Task: estimate the DFT (r2SCAN) result for Cd5HgS3Te3 in Cm (+1.6% biaxial strain in the (001) plane).
Answer: volume 30.5 Å³ per atom